Computed values

Formula  Symmetry  Theory  Result
Cs2MoBr5Cl  Fmm2  r2SCAN+U+rVV10  average Bader volume per Cs atom 36.3 Å^3; average Bader volume per Mo atom 13.5 Å^3; average Bader volume per Br atom 35.9 Å^3; average Bader volume per Cl atom 31.8 Å^3
Sc12Ni5Al  Immm  DFT-r2SCAN  average Bader volume per Sc atom 15.0 Å^3; average Bader volume per Ni atom 26.1 Å^3; average Bader volume per Al atom 38.8 Å^3
YSb3S6  P21/m, no. 11  r2SCAN+rVV10  average Bader volume per Y atom 14.2 Å^3; average Bader volume per Sb atom 23.2 Å^3; average Bader volume per S atom 26.7 Å^3
Pd5Ga2  Pnma, no. 62  DFT-r2SCAN  average Bader volume per Pd atom 15.9 Å^3; average Bader volume per Ga atom 11.5 Å^3
Hf3Cu2Zn3  P-62m, no. 189  DFT-r2SCAN  average Bader volume per Hf atom 15.1 Å^3; average Bader volume per Cu atom 16.9 Å^3; average Bader volume per Zn atom 18.1 Å^3
Y3NiZn  Fmmm, no. 69  DFT-r2SCAN  average Bader volume per Y atom 19.2 Å^3; average Bader volume per Ni atom 28.2 Å^3; average Bader volume per Zn atom 30.3 Å^3
Tl2AgPaS4  P2/m, no. 10  r2SCAN+rVV10  average Bader volume per Tl atom 28.3 Å^3; average Bader volume per Ag atom 18.6 Å^3; average Bader volume per Pa atom 18.9 Å^3; average Bader volume per S atom 25.7 Å^3
BaMg3In2  C2/m, no. 12  DFT-r2SCAN  average Bader volume per Ba atom 32.0 Å^3; average Bader volume per Mg atom 11.5 Å^3; average Bader volume per In atom 54.0 Å^3
Zr2Ti5NbCo2  P4/mbm, no. 127  DFT-r2SCAN  average Bader volume per Zr atom 19.9 Å^3; average Bader volume per Ti atom 12.9 Å^3; average Bader volume per Nb atom 26.2 Å^3; average Bader volume per Co atom 20.0 Å^3
LaPd5Au2  I4/mmm  DFT-r2SCAN  average Bader volume per La atom 17.9 Å^3; average Bader volume per Pd atom 17.1 Å^3; average Bader volume per Au atom 17.9 Å^3
Sr3Pt2Ge2  Immm  DFT-r2SCAN  average Bader volume per Sr atom 20.7 Å^3; average Bader volume per Pt atom 37.4 Å^3; average Bader volume per Ge atom 24.4 Å^3
Ta4Ru2N  Fd-3m, no. 227  DFT-r2SCAN  average Bader volume per Ta atom 13.8 Å^3; average Bader volume per Ru atom 19.3 Å^3; average Bader volume per N atom 10.3 Å^3
Mg3Pd2In  P4/mmm, no. 123  DFT-r2SCAN  average Bader volume per Mg atom 6.1 Å^3; average Bader volume per Pd atom 28.2 Å^3; average Bader volume per In atom 32.7 Å^3
BaPdSn  P21/c, no. 14  DFT-r2SCAN  average Bader volume per Ba atom 28.8 Å^3; average Bader volume per Pd atom 26.9 Å^3; average Bader volume per Sn atom 32.1 Å^3
Y4Zn5Si6  Cmc21, no. 36  DFT-r2SCAN  average Bader volume per Y atom 15.6 Å^3; average Bader volume per Zn atom 15.8 Å^3; average Bader volume per Si atom 24.3 Å^3
NaBa2AmO6  Fm-3m, no. 225  DFT-r2SCAN  average Bader volume per Na atom 7.1 Å^3; average Bader volume per Ba atom 23.8 Å^3; average Bader volume per Am atom 12.2 Å^3; average Bader volume per O atom 14.3 Å^3
Sr11(CN2)2N6  P42/mnm, no. 136  DFT-r2SCAN  average Bader volume per Sr atom 20.1 Å^3; average Bader volume per C atom 7.4 Å^3; average Bader volume per N atom 22.2 Å^3
Fe6Co2N  I4/mmm  DFT-r2SCAN  average Bader volume per Fe atom 11.1 Å^3; average Bader volume per Co atom 13.0 Å^3; average Bader volume per N atom 8.5 Å^3
Mg2Ir12Si7  P-6, no. 174  DFT-r2SCAN  average Bader volume per Mg atom 6.0 Å^3; average Bader volume per Ir atom 19.7 Å^3; average Bader volume per Si atom 8.3 Å^3
Cu2(HF)2(HF2)F2  C2/c  r2SCAN+U  average Bader volume per Cu atom 11.0 Å^3; average Bader volume per H atom 0.9 Å^3; average Bader volume per F atom 15.9 Å^3
InZr4S8  R-3m, no. 166  r2SCAN+rVV10  average Bader volume per In atom 24.6 Å^3; average Bader volume per Zr atom 12.6 Å^3; average Bader volume per S atom 30.0 Å^3
LaPd2Sb2  I4/mmm  DFT-r2SCAN  average Bader volume per La atom 23.9 Å^3; average Bader volume per Pd atom 20.6 Å^3; average Bader volume per Sb atom 25.1 Å^3
RbK2(CO3)2  R-3m  DFT-r2SCAN  average Bader volume per Rb atom 26.6 Å^3; average Bader volume per K atom 19.1 Å^3; average Bader volume per C atom 3.1 Å^3; average Bader volume per O atom 16.9 Å^3
KTl(SH)2  I4/m  DFT-r2SCAN  average Bader volume per K atom 21.1 Å^3; average Bader volume per Tl atom 31.5 Å^3; average Bader volume per H atom 6.4 Å^3; average Bader volume per S atom 30.9 Å^3